Calculated properties

## (010)-oriented PbSbO2I surface (P21/m, monoclinic), 10.6 Å thick
MS0 results
E_vac − E_VBM: 5.52 eV